Calculated properties

Task: estimate the PBE result for ZrFeC4 (space group I4/mmm).
Answer: volume 9.0 Å³ per atom